Computed values

At the r2SCAN-D4//ωB97X-D3(BJ) level, the gas-phase ligand exchange WH2Cp2 + Al(CH3)2Cl → WHCp2Cl + AlH(CH3)2 (remark: not checked against measurements) shows an enthalpy change of the reaction at 298 K of 109.2 kJ/mol.
According to r2SCAN-D4//ωB97X-D3(BJ), the gas-phase dissociative electron attachment e⁻ + RhCp(CO)(OH2) → Rh(CO)(OH2) + Cp⁻ (remark: not checked against measurements) has a thermochemical reaction threshold ΔE(0 K) of 1.18 eV.
At the RPBE//rev-vdW-DF2 level, the dissociation of adsorbed AlHCl into adsorbed AlCl and H on the Al/Sc-terminated Al3Sc(111) surface (remark: this method puts whole depositions too far uphill) shows a reaction energy for separately adsorbed reactants and products of -0.21 eV.
At the PBEsol level, Al on Pd's site paired with one Pd vacancy in PdAl (P213) (remark: the same calculation in r2SCAN missed its lab check on diffusion in compounds) shows an E_mig of 2.16 eV and an activation enthalpy of diffusion, ΔHf + ΔHm, at stoichiometry and 300 °C of 5.31 eV.
At the r2SCAN+rVV10 level, a free-standing (100) slab of nonpolar orthorhombic (Pbcn) ZrO2 with 8 cation layers (Miller indices referred to a 5.0 × 5.6 × 5.2 Å cell, clean surface) (remark: not checked against measurements; the Pbcn crystal isn't quite a minimum; it may have no barrier to the lower form; only metastable) shows an out-of-plane distance between metal-ion layers 1 and 2, numbered from each free surface and averaged over the two of 2.208 Å, an out-of-plane distance between metal-ion layers 2 and 3, numbered from each free surface and averaged over the two of 2.615 Å, an out-of-plane distance between metal-ion layers 3 and 4, numbered from each free surface and averaged over the two of 2.376 Å and an out-of-plane distance between metal-ion layers 4 and 5, numbered from each free surface and averaged over the two of 2.594 Å.
According to HSE06 on r2SCAN geometries, a Ga atom (bonded to 4 O; 3.21 Å from the defect) at interstitial H (charge +1; as a hydroxyl; nearest metals Zn at 2.3 Å, Zn at 2.3 Å, Zn at 2.5 Å, In at 2.6 Å and Ga at 2.9 Å) in InGaZnO4 (amorphous) (remark: such values missed their lab check; a learned potential made the glass) has a ⁷¹Ga QCC (C_Q) of 18.2 MHz.
According to scalar-relativistic r2SCAN, an isolated neutral Mn–Cs atom pair (lowest state identified, spin-unrestricted SCF) has a ⟨S²⟩ at 0.7 Å of 0.00, a ⟨S²⟩ at 0.8 Å of 0.00, a ⟨S²⟩ at 0.9 Å of 0.00, a ⟨S²⟩ at 1 Å of 0.00, a ⟨S²⟩ at 1.1 Å of 0.00 and a ⟨S²⟩ at 1.2 Å of 2.01.
According to PBE0-D3(BJ)/SMD//B3LYP-D4, the aqueous cleavage of the Si-C bond of Si(OH)3-CH2CH2SiH3 (a cluster model of SiC or SiCO) by OH⁻ (3 further explicit waters, etchant at 1 mol/L, associative path) (remark: this method missed its lab check) has a relative Gibbs energy of the pre-reactive complex (25 °C, separated reactants as zero) of -14.7 kJ/mol, a free energy of the Si–O bond-forming transition state TS1 relative to the isolated reactants at 25 °C of 58.6 kJ/mol, a ΔG of the adduct intermediate with respect to the separate reactants at 25 °C of 37.0 kJ/mol, a Gibbs energy at 25 °C of the second transition state, where the Si–C bond is cleaved and hydrogen is transferred, referenced to infinitely separated reactants of 131.7 kJ/mol and a ΔG of the product complex vs. separated reactants (25 °C) of -98.3 kJ/mol.
At the LAK on r2SCAN geometries level, an In atom (bonded to 5 O; 2.43 Å from the defect) at interstitial H (charge +1; as a hydroxyl; nearest metals In at 2.4 Å, In at 2.5 Å, Ga at 2.6 Å, In at 2.8 Å and In at 3.0 Å) in amorphous oxide with a metal composition of In:Ga:Zn = 2:1:1 (remark: such values missed their lab check, which had only other elements; a learned potential made the glass) shows an indium-115 quadrupolar coupling C_Q of 226 MHz.
At the r2SCAN+rVV10 level, the reaction OH(surface) + 1/2 F2(g) → F(surface) + 1/2 O2(g) + 1/2 H2(g) on hydroxylated monoclinic HfO2 (-111) slab, 2.3 terminal OH and 2.3 bridging OH per nm², 0.8 OH per nm² replaced by F (lateral cell area of 1.31 nm²) (remark: not checked against measurements) shows an average reaction energy from zero to this coverage of -0.92 eV.
According to r2SCAN, a Hf dopant on a La site in hexagonal lanthanum oxide (P-3m1) (global-minimum configuration found for each charge state) (remark: not checked against measurements) has a lowest eigenvalue of the elastic dipole tensor in charge state +1, with the Fermi level at the VBM (positive for lattice expansion) of -7.4 eV, a second-largest principal value of the elastic dipole tensor Pij at q = +1 with the Fermi level at the valence band edge (positive sign for expansion) of -7.4 eV and a largest principal elastic dipole component, q = +1, Fermi level referenced to and set at the VBM (positive sign for lattice dilation) of 2.6 eV.
According to r2SCAN+rVV10, Sb2 cluster on H-terminated Si(111) (one H per top Si atom) (energetically preferred 3D or upright adsorption geometry) has a smallest Sb-Sb separation within the cluster of 2.48 Å, a d_min(H_surf) of 3.17 Å, a cluster net charge from Bader analysis of 0.02 e, a net spin magnetization of the cluster by Hirshfeld partitioning of 0.0 Bohr magnetons and an adhesion energy from a single-point free-cluster reference at the supported geometry (positive if bound) of 0.18 eV.